{"compound": "gaseous La(OEt)3⁻", "system": "doublet, anion of: triethoxolanthanum", "method": "ωB97X-D3(BJ)", "La partial atomic charge (Hirshfeld) [e]": 0.28, "q_Hirshfeld(OEt) [e]": -0.43, "Hirshfeld spin density on La": 0.96, "Hirshfeld spin population on each ethoxo ligand": 0.01}